DFT results

Q: What does HSEsol give for Ba$_{2}$ScO$_{3}$F in P4/nmm (in the Ba$_{2}$YO$_{3}$F lattice)?
A: The computed direct band gap is 5.380 eV.

Task: estimate the PBEsol result for LuCuO$_{2}$ in P6$_{3}$/mmc.
Answer: computed direct band gap 2.451 eV

Task: estimate the PBE0 result for RbKSeS in P3m1 (on the lattice of CsKSeS).
Answer: computed direct band gap 2.909 eV

Q: What does M06-2X give for CdAlBiSe in R3m?
A: The computed direct band gap is 2.197 eV.

Task: estimate the LDA result for Zn$_{2}$TeSe in Cm (+0.8% (001) biaxial strain).
Answer: computed direct band gap 0.912 eV
In the lab, unstrained ZnSe0.5Te0.5 (alloy, F-43m) shows a band gap of 2.3 eV.

Task: estimate the HSE06 result for Cu$_{3}$In$_{2}$ScO$_{6}$ in C2/m (in the Cu$_{3}$In$_{2}$AlO$_{6}$ lattice).
Answer: computed direct band gap 2.698 eV

Q: What does mBEEF give for OsIn$_{3}$ in P4$_{2}$/mnm?
A: The computed direct band gap is 0.888 eV.

Q: What does HSE06 give for Y$_{2}$ScInN$_{4}$ in Pmmm?
A: The computed direct band gap is 1.748 eV.